Calculated properties

According to r²SCAN, CsLiFeCrV$_2$O$_9$ [P2$_1$/m, No. 11] has a density of 3.71 g/cm³, an energy above competing phases of 38 meV/atom and a cohesive energy of 5.38 eV/atom.

At the r2SCAN+rVV10 level, AlSn$_3$Sb$_3$ [P3m1, No. 156] shows a formation energy of -0.01 eV per atom.